First-principles data

| Formula | Method | Interface energy [J/m²] |
|---|---|---|
| film of W on H-terminated diamond (110) | DFT (r2SCAN) | 2.59 |
| film of Hf on c-BN (110) | DFT (r2SCAN) | -0.02 |
| film of WGe$_2$ on β-Ga$_2$O$_3$ (001) | DFT (r2SCAN) | 1.70 |
| film of TaSi$_2$ on Si (111), with interfacial As | DFT (r2SCAN) | 1.70 |
| film of Pb on InAlP$_2$ (001) | DFT (r2SCAN) | 0.60 |
| film of CaAg on BP (001) | DFT (r2SCAN) | -0.15 |
| film of Ag on Ge (111) | DFT (r2SCAN) | 0.60 |
| film of NbO on diamond (110) | DFT (r2SCAN) | 3.48 |
| film of TiRh$_3$ on Ga$_2$AsP (001) | DFT (r2SCAN) | 0.23 |
| film of Yb$_3$Ge$_5$ on O-terminated diamond (111) | DFT (r2SCAN) | -4.92 |
| film of Ca on AlAs (110) | DFT (r2SCAN) | -2.01 |
| film of RuB$_2$ on c-BN (110) | DFT (r2SCAN) | 3.88 |
| film of YIr$_2$ on AlGaN$_2$ (000-1) | DFT (r2SCAN) | 1.30 |
| film of Nb$_5$Si$_3$ on β-Ga$_2$O$_3$ (001) | DFT (r2SCAN) | 1.62 |
| Ti3Ir on GaSb(001) | DFT (r2SCAN) | 0.37 |
| film of YB$_{12}$ on GaN (0001) | DFT (r2SCAN) | 0.50 |
| Be5Au on GaN(0001) | DFT (r2SCAN) | -0.46 |
| film of LaPd$_5$ on GaN (0001) | DFT (r2SCAN) | 0.86 |
| film of Nb$_2$AlC on ZnO (000-1) | DFT (r2SCAN) | -4.09 |
| film of Gd on diamond (111) | DFT (r2SCAN) | 1.90 |
| C49-TiSi2 on InAs(001) | DFT (r2SCAN) | 0.37 |
| film of HfN on GaN (000-1) | DFT (r2SCAN) | 0.03 |
| film of TaSn$_2$ on O-terminated diamond (001) | DFT (r2SCAN) | -2.13 |
| film of RuZn$_3$ on GaSb (001) | DFT (r2SCAN) | 0.83 |
| IrSn on Si(111) | DFT (r2SCAN) | -0.43 |
| Cd on InAlAs2(001) | DFT (r2SCAN) | 0.56 |
| film of HfC on GaSb (001) | DFT (r2SCAN) | 0.82 |
| film of Y$_3$Si$_5$ on Si (001), with interfacial Ga | DFT (r2SCAN) | 0.98 |
| film of Li on AlSb (001) | DFT (r2SCAN) | -2.10 |
| ZrSi on Si(001), with segregated Ca | DFT (r2SCAN) | 1.32 |
| film of Nb$_5$Si$_3$ on Si (001), with interfacial Pt | DFT (r2SCAN) | 1.08 |
| ScPd2Ga on AlGaAs2(001) | DFT (r2SCAN) | 0.69 |